First-principles data

compound	symmetry	system	theory	remark	result
Pca2₁ ZrO2 with 18.8% Ti on the cation sites	-	σ = 0, Zr26Ti6O64 SQS (one configuration), monodomain, direction 1 = longest axis, direction 3 = +P defined from the fluorite structure	DFT-LDA	not checked against measurements; functionals disagree widely	d33,f (clamped film, along c) -6.34 pm/V
silanol-terminated SiO2 (α-cristobalite, (101) face) with 4.9 single ≡Si–OH sites per nm²	-	C atom (in C9H24N3Zr; bonded to 3 H and N; 3.3 Å above the adsorbate-free surface's top heavy atom) of the adsorbed product of the step O-H* + Zr(NEtMe)4 → O-Zr(NEtMe)3* + HNEtMe, adsorbed at an areal density of 0.61/nm²	PBEsol ΔSCF on r2SCAN+rVV10 geometries	its lab check passed, but had no case like this; the product may have lower forms	binding energy Eb of the carbon 1s level with respect to the vacuum level of the surface without adsorbates (calibrated to one measured line) 291.03 eV
monoclinic hafnium oxide	P2_1/c	bromine incorporated on the oxygen sublattice (Br_O), 3-fold Hf-coordinated O site, mean distance 2.08 Å, total magnetic moment 1 μB for q = +4 and 0 μB for q = +3	r2SCAN meta-GGA	it has rearranged away from the named sites; one charge is never the lowest (negative U); one charge would lose its carrier to a band; the host itself traps this carrier about as well; this method missed its lab check	(+4/+3) defect level above the top of the valence band -0.54 eV; (+4/+3) defect level below the bottom of the conduction band 5.13 eV
gas-phase reaction CoCp(CO)2 + NH3 → Co(NH2)(CO)2 + CpH	-	-	transition-state theory on CCSD(T)//ωB97M-V	not checked against measurements; the saddle lies below the separated products; a ground state's spin is unsure; a large T1 diagnostic; the products need a change of spin; the barrier from the reactants' complex may be much higher	base-10 logarithm of the per-molecule reaction rate in s⁻¹ at 200 °C and p(co-reactant) = 100 Pa -19.5; base-10 logarithm of the per-molecule reaction rate in s⁻¹ at 300 °C and p(co-reactant) = 100 Pa -15.7; base-10 logarithm of the per-molecule reaction rate in s⁻¹ at 400 °C and p(co-reactant) = 100 Pa -13.0
gas-phase ion-pair formation e⁻ + SbCl2(OEt) → SbCl2⁻ + OEt⁺ (rearranged) + e⁻	-	-	B2GP-PLYP-D3(BJ)//ωB97X-D3(BJ)	not checked against measurements; a ground state's spin is unsure	thermochemical threshold Eth(0 K) 7.64 eV
bare amorphous InGaZnO4	-	recoil ejection of O from the surface, kick along the outward normal to the O atom, which has 1 O-In and 1 O-Ga bonds to the surface and is outermost, 1.16 nm² cell at 0 K	r2SCAN meta-GGA	not checked against measurements; a learned potential made the glass	single-point removal energy of neutral O with no geometry optimization 5.57 eV
amorphous Hf2Si2O5N2 network	-	reaction Si-N + NH3 → Si-NH2 + H-N of one molecule with one Si-N bond, a single 1.7 Å bond taken as typical, Si under attack has 2 Si–O and 2 Si–N bonds, leaving N bridges 3 Si with angles of 122° and 123° to the attacked bond	r2SCAN+rVV10	a learned potential made the glass; other bonds change too; the attacked bond doesn't fully break	ZPE correction to ΔE_rxn (relative to the separated gas molecule and glass) 0.11 eV
anatase TiO2:Y,Cl (1 Y replacing Ti, 1 Cl replacing O, 8-formula-unit cell)	-	minimum-energy configuration among those examined, no residual stress, sp. gr. P1, anatase parent-cell axes (a ≤ b), monodomain at constant strain and 0 K	DFT (PBEsol)	the same calculation in r2SCAN+rVV10 missed its lab check; a very soft mode makes the permittivity uncertain along one axis; functionals disagree over twofold along one direction; functionals give different space groups; the cell is polar, so this may be a frozen ferroelectric's response	smallest principal value of the zero-frequency dielectric tensor 25.0; principal static dielectric constant ε2 (ε1 ≤ ε2 ≤ ε3) 45.2; largest principal zero-frequency dielectric constant 114
adsorbate-free Cu (111) facet	-	C atom (bonded to 3 H and C) of intact adsorbed MeCHO, adsorbed at an areal density of 1.14/nm²	RPBE ΔSCF on r2SCAN+rVV10 geometries	the hole is probably overscreened in this small cell; a charge-transfer final state, so the main line may lie higher	Fermi-referenced C 1s XPS binding energy calibrated to a single measured peak 286.02 eV
splitting of surface-bound SiH4 into surface-bound SiH3 and H on the Co/Si-terminated (100) face of CoSi already carrying 8.5 adsorbed chlorine atoms per square nanometer	-	lateral cell area: 1.17 nm²	r2SCAN+rVV10//rev-vdW-DF2	the same calculation in rev-vdW-DF2 missed its lab check on clean surfaces' barriers; the surface itself rearranges; the energy of spin polarization is rev-vdW-DF2's; the slab's lower magnetic state isn't used; it binds differently on the clean surface; the clean surface's value is doubtful	change in transition-state energy from the clean surface, with both energies relative to the gas 1.74 eV
bare (0001) face of ruthenium	-	reaction TiCl4 → TiCl3* + Cl* at a full inhibitor layer of acetylacetone (enol) (bound by Hacac → C5H7O2* + ½ H2; 2.5 per nm²), 1.57 nm² supercell, gas pressure 10 Pa	transition-state theory on r2SCAN+rVV10	not checked against measurements; from a constrained structure, not a true saddle; other bonds change too; the inhibitors move aside, over an unknown barrier; the product can fall back, so it assumes a further step that takes 1 s; the top may be a constrained point on the way into the layer; with estimated vibrations	log10 of the net rate per site in s⁻¹ at 150 °C, ignoring competing reactions 1.6; log10 of the net rate per site in s⁻¹ at 250 °C, ignoring competing reactions -1.1; log10 of the net rate per site in s⁻¹ at 350 °C, ignoring competing reactions -3.0
tungsten	Im-3m	freestanding (111) thin film (t = 1.83 nm), 20 atomic layers thick, [10-1] transport direction, T = 300 K	RPBE on rescaled r2SCAN geometries	not checked against measurements	G_ball/W 9.40 G₀/nm; area-specific ballistic conductance G_bal/A 0.394 ×10¹⁵ S/m²; per-area ballistic conductance ratio (G/A)/(G/A)_bulk 0.481; σ/σ_bulk in the constant relaxation time approximation with τ = τ_bulk 0.231
[Co(NH2OH)(H2O)5]²⁺(aq)	-	octahedral, quartet, ligand bound by 1 O on N, protonated at amine N; ligand, in any protonation state: hydroxylamine	ωB97M-V/SMD//B3LYP-D4 with no outer waters	-	HOMO eigenvalue -10.115 eV; LUMO eigenvalue (state may have diffuse character) 0.384 eV; continuum solvation free energy ΔG_solv -878.4 kJ mol⁻¹; electric dipole moment with respect to the center of mass 4.75 D
gas-phase dissociation SiEt3 → SiEt2 + C2H5	-	-	r2SCAN-D4//ωB97X-D3(BJ)	not checked against measurements	ΔE_diss(0 K) 2.58 eV
Au(111) (clean surface)	-	ordered monolayer of the thiol C10H5F17S (R-SH → RS* + ½ H2, R = 1H,1H,2H,2H-perfluorodecyl), surface density 2.29 molecules per nm², 1 in each cell	r2SCAN+rVV10 on rev-vdW-DF2 geometries	this kind of calculation missed its lab check; without the metal adatoms that real thiolates bind; such changes were mostly too negative; without the herringbone reconstruction	work-function modification Δϕ due to the coating -0.15 eV
CF3CHO* → CF3CO* + H* on Ir(211)	-	-	harmonic transition-state theory on RPBE//rev-vdW-DF2	-	log10 of the rate constant of the forward reaction in s⁻¹ at 200 °C 11.3; log10 of the rate constant of the forward reaction in s⁻¹ at 300 °C 11.7; log10 of the rate constant of the forward reaction in s⁻¹ at 400 °C 11.9; log10 of the reverse rate constant in s⁻¹ at 300 °C, per site at unit coverages 4.9; log10 of the reactive sticking coefficient at 300 °C 0.0
uncovered (111) face of CoSi2 with a terminal silicon–cobalt–silicon trilayer	-	surface Co atom (bonded to 7 Si, and to Cl of the adsorbate; 0.5 Å below the adsorbate-free surface's top heavy atom) beside reacted Si2Cl6 (split into Cl5Si2 (on Co) and Cl (on Co and Si)), adsorbed at an areal density of 0.91/nm²	PBEsol ΔSCF on r2SCAN+rVV10 geometries	its lab check passed, but had no case like this; its calibration, in a metal, may not carry over; other products may be lower	Fermi-referenced Co 2p3/2 XPS binding energy calibrated to a single measured peak 778.31 eV
As-substituted Al3Sc(111) (one Al replaced in the terminating Al/Sc plane)	-	-	rev-vdW-DF2	this method missed its lab check on pure metals; run without spin, though it may be magnetic	ΔE_sub (As from AsH3(g) − 3/2 H2(g), Al to Al(s)) -1.77 eV; segregation energy E_seg with respect to the same type of site at a depth of 4.9 Å (negative if this site is favoured) -0.88 eV
one H2 molecule on freestanding N-doped porous graphene (pore of one missing six-atom ring, 6 substitutional N atoms at the rim)	-	at the transition state for permeation	r2SCAN+rVV10	the molecule can also react with the sheet	COM distance from the sheet midplane 0.02 Å; in-plane radial distance r of the center of mass from the defect center 0.00 Å; acute angle between the molecule's axis and the sheet's normal 89 degrees; charge carried by the molecule according to Bader partitioning -0.01 e; minimum H(molecule)–N(membrane) separation 2.53 Å; H-H bond length in the molecule 0.740 Å
amorphous Al2O3 with 7.2 OH per nm², carrying the product of Mo(cht)(CO)3 → Mo(cht)(CO)2* + CO	-	reaction Mo(cht)(CO)2* + H2 → MoH(CO)2(cht·H)*, 1.11 nm² supercell, gas pressure 10 Pa	transition-state theory on HSE06-D3(BJ)//r2SCAN+rVV10	not checked against measurements; a higher saddle may lie on the way; one patch of a glass that a learned potential made; the slab has a lower form; with estimated vibrations	log10 of the forward rate constant from the adsorbed state (s⁻¹) at 250 °C -0.4
atomic B on the Ru/Si-terminated CsCl-type RuSi(110) surface	-	1.4 B atoms/nm², most stable site	rev-vdW-DF2	-	z(B) − z(top atoms of clean surface) 0.14 Å; minimum B–Si interatomic distance 1.93 Å; minimum B–Ru interatomic distance 2.13 Å; Bader effective charge of B -1.11 e
amorphous InGaZnO_x (In/Ga/Zn molar ratio 4/1/1)	-	O atom (neighbours Zn at 1.97 Å (which has 4 O), In at 2.09 Å (5 O), In at 2.09 Å (3 O); 3.5 Å from the defect) at an O vacancy holding one H (charge 0; as H on metal; the missing O was bonded to 1 In and 2 Ga; nearest metals In at 1.9 Å, Zn at 2.0 Å, In at 2.4 Å, In at 2.5 Å and Ga at 3.4 Å)	HSE06 on r2SCAN geometries	not checked against measurements; a learned potential made the glass; the structure isn't a minimum in HSE06; this form is never the stable one in HSE06	isotropic ¹⁷O hyperfine constant a_iso -36.1 MHz; oxygen-17 principal hyperfine parameter A of smallest magnitude -23.9 MHz; oxygen-17 principal hyperfine parameter A of intermediate magnitude -24.2 MHz; oxygen-17 principal hyperfine parameter A of largest magnitude -60.2 MHz
ordered Hf0.5Zr0.5O2	Pc	vacancy on the oxygen sublattice paired with a vacancy on the hafnium sublattice (V_O–V_Hf), polar orthorhombic phase, Hf and Zr in alternate (001) planes, charge -1, spin 1/2, on the O site with 2 Hf and 1 Zr at a mean 2.11 Å, about C1 symmetry, nucleus: Zr with 7 O at 2.04 to 2.29 Å, 2.1 Å from the atom with the most spin	HSE06 hybrid DFT	this charge is never the stable one; the isotropic part lacks core polarization	⁹¹Zr anisotropic hyperfine coupling constant b (A∥ = a + 2b) -0.43 MHz
cubic zinc-blende (F-43m) GaN with 12.5% O on the anion sublattice and compensating cation vacancies on 4.17% of cation sites	-	fully relaxed Ga46N42O6 supercell	r2SCAN meta-GGA	not checked against measurements	unit-cell parameter a 4.495 Å